compound; symmetry; method; result
NaCoScCl6; P-31c; r2SCAN+U; electron mass (in the ab plane) 36 m_e
Sr2HfS4; P21/m; r2SCAN+rVV10; "electron mass (at 9° from c) 0.47 m_e; electron mass (along b) 0.79 m_e; electron mass (at 9° from the normal to the bc plane) 0.98 m_e"